AgLiZnTe2 (P3m1, trigonal) by DFT (PBEsol) (remark: without LO-TO splitting) → maximum zone-center phonon frequency (no LO-TO splitting) 308 cm⁻¹
SnPbGe3Si3 (Pm, monoclinic), (001) biaxial strain, ε = +0.8% by GFN1-xTB (tight binding) (remark: without LO-TO splitting) → maximum zone-center phonon frequency (no LO-TO splitting) 322 cm⁻¹